Computed values

RPBE + a Boltzmann size-effect model run on hexagonal pentatitanium trisilicide, no grain boundaries, completely diffuse surface scattering, orientation average (remark: not checked against measurements; its bulk resistivity comes from a calculation that missed its lab check) finished: ρ_film (5 nm, 295 K) = 77.7 uOhm cm, ρ_film (10 nm, 295 K) = 65.5 uOhm cm, ρ_film (20 nm, 295 K) = 59.6 uOhm cm, ρ_film (50 nm, 295 K) = 56.4 uOhm cm
RPBE + a Boltzmann size-effect model run on B2 nickel monoaluminide (Pm-3m), no grain boundaries, completely diffuse surface scattering, orientation average (remark: not checked against measurements; its bulk resistivity comes from a calculation that missed its lab check) finished: ρ_film (5 nm, 295 K) = 13.8 uOhm cm, ρ_film (10 nm, 295 K) = 10.2 uOhm cm, ρ_film (20 nm, 295 K) = 8.20 uOhm cm, ρ_film (50 nm, 295 K) = 6.86 uOhm cm
r2SCAN+SOC + a Boltzmann size-effect model run on β′-AgZn (Pm-3m), averaged over orientations, single crystal with fully diffuse surfaces (remark: not checked against measurements; its bulk resistivity comes from a calculation that missed its lab check) finished: ρ_film (5 nm, 295 K) = 13.0 uOhm cm, ρ_film (10 nm, 295 K) = 9.36 uOhm cm, ρ_film (20 nm, 295 K) = 7.38 uOhm cm, ρ_film (50 nm, 295 K) = 6.17 uOhm cm
r2SCAN+SOC + a Boltzmann size-effect model run on Heusler InAg2Li, no grain boundaries, completely diffuse surface scattering, orientation average (remark: not checked against measurements; its bulk resistivity comes from a calculation that missed its lab check) finished: ρ_film (5 nm, 295 K) = 16.3 uOhm cm, ρ_film (10 nm, 295 K) = 12.1 uOhm cm, ρ_film (20 nm, 295 K) = 9.74 uOhm cm, ρ_film (50 nm, 295 K) = 8.33 uOhm cm
r2SCAN + a Boltzmann size-effect model run on delta-Pd2Al3 (P-3m1), (10-11) top surface, current in that plane and perpendicular to [-12-10], single crystal with fully diffuse surfaces (remark: not checked against measurements; its bulk resistivity comes from a calculation that missed its lab check) finished: ρ_film (5 nm, 295 K) = 27.4 uOhm cm, ρ_film (10 nm, 295 K) = 18.0 uOhm cm, ρ_film (20 nm, 295 K) = 12.7 uOhm cm
PBEsol + a Boltzmann size-effect model run on hexagonal close-packed rhenium, (10-10) surface orientation, in-plane transport direction orthogonal to [-12-10], no grain boundaries, purely diffuse surface scattering (remark: the lattice has imaginary phonons at 295 K in one or more functionals) finished: ρ_film (5 nm, 295 K) = 13.9 uOhm cm, ρ_film (10 nm, 295 K) = 11.8 uOhm cm, ρ_film (20 nm, 295 K) = 10.6 uOhm cm
r2SCAN + a Boltzmann size-effect model run on Au3Zr (Pmmn), top surface (011), transport along [100], monocrystalline, completely diffuse boundary scattering, cell chosen with a < b (remark: not checked against measurements; its bulk resistivity comes from a calculation that missed its lab check) finished: ρ_film (5 nm, 295 K) = 51.7 uOhm cm, ρ_film (10 nm, 295 K) = 41.4 uOhm cm, ρ_film (20 nm, 295 K) = 36.5 uOhm cm
r2SCAN + a Boltzmann size-effect model run on NiAs-type rhodium monotelluride, (11-20) surface orientation, [0001] transport direction, no grain boundaries, purely diffuse surface scattering (remark: not checked against measurements; its bulk resistivity comes from a calculation that missed its lab check) finished: ρ_film (5 nm, 295 K) = 29.3 uOhm cm, ρ_film (10 nm, 295 K) = 24.5 uOhm cm, ρ_film (20 nm, 295 K) = 22.1 uOhm cm
RPBE + a Boltzmann size-effect model run on CsCl-type CuPd, no grain boundaries, completely diffuse surface scattering, orientation average (remark: not checked against measurements; its bulk resistivity comes from a calculation that missed its lab check) finished: ρ_film (5 nm, 295 K) = 14.5 uOhm cm, ρ_film (10 nm, 295 K) = 9.79 uOhm cm, ρ_film (20 nm, 295 K) = 7.19 uOhm cm, ρ_film (50 nm, 295 K) = 5.50 uOhm cm
r2SCAN + a Boltzmann size-effect model run on 211 MAX phase AlTa2C, (11-20) surface orientation, [1-100] transport direction, no grain boundaries, purely diffuse surface scattering (remark: not checked against measurements; its bulk resistivity comes from a calculation that missed its lab check) finished: ρ_film (5 nm, 295 K) = 22.8 uOhm cm, ρ_film (10 nm, 295 K) = 16.3 uOhm cm, ρ_film (20 nm, 295 K) = 12.8 uOhm cm
r2SCAN + a Boltzmann size-effect model run on D022 tantalum trialuminide (I4/mmm), single-crystalline D0_22 phase, (111) top surface, in-plane current with I ⟂ [1-10], specularity parameter p = 0 at all surfaces (remark: not checked against measurements; its bulk resistivity comes from a calculation that missed its lab check) finished: ρ_film (5 nm, 295 K) = 72.5 uOhm cm, ρ_film (10 nm, 295 K) = 51.9 uOhm cm, ρ_film (20 nm, 295 K) = 39.8 uOhm cm
r2SCAN + a Boltzmann size-effect model run on L10 ZnPd, (100) surface orientation, in-plane transport direction orthogonal to [010], no grain boundaries, purely diffuse surface scattering (remark: not checked against measurements; its bulk resistivity comes from a calculation that missed its lab check) finished: ρ_film (5 nm, 295 K) = 11.2 uOhm cm, ρ_film (10 nm, 295 K) = 7.18 uOhm cm, ρ_film (20 nm, 295 K) = 4.96 uOhm cm
PBEsol + a Boltzmann size-effect model run on Ag5Ba (P6/mmm), no grain boundaries, completely diffuse surface scattering, orientation average (remark: not checked against measurements; its bulk resistivity comes from a calculation that missed its lab check) finished: ρ_film (5 nm, 295 K) = 47.5 uOhm cm, ρ_film (10 nm, 295 K) = 38.1 uOhm cm, ρ_film (20 nm, 295 K) = 33.2 uOhm cm, ρ_film (50 nm, 295 K) = 30.3 uOhm cm
r2SCAN + a Boltzmann size-effect model run on CuAuSn (I4/mmm), averaged over orientations, single crystal with fully diffuse surfaces (remark: not checked against measurements; its bulk resistivity comes from a calculation that missed its lab check) finished: ρ_film (5 nm, 295 K) = 22.6 uOhm cm, ρ_film (10 nm, 295 K) = 17.1 uOhm cm, ρ_film (20 nm, 295 K) = 14.1 uOhm cm, ρ_film (50 nm, 295 K) = 12.4 uOhm cm
r2SCAN + a Boltzmann size-effect model run on RuSb (Pnma), (001) surface orientation, in-plane transport direction orthogonal to [010], no grain boundaries, purely diffuse surface scattering (remark: not checked against measurements; its bulk resistivity comes from a calculation that missed its lab check) finished: ρ_film (5 nm, 295 K) = 117 uOhm cm, ρ_film (10 nm, 295 K) = 106 uOhm cm, ρ_film (20 nm, 295 K) = 101 uOhm cm
r2SCAN + a Boltzmann size-effect model run on In2Pt (Fm-3m), (001) surface orientation, [110] transport direction, no grain boundaries, purely diffuse surface scattering (remark: not checked against measurements; its bulk resistivity comes from a calculation that missed its lab check) finished: ρ_film (5 nm, 295 K) = 15.3 uOhm cm, ρ_film (10 nm, 295 K) = 10.9 uOhm cm, ρ_film (20 nm, 295 K) = 8.36 uOhm cm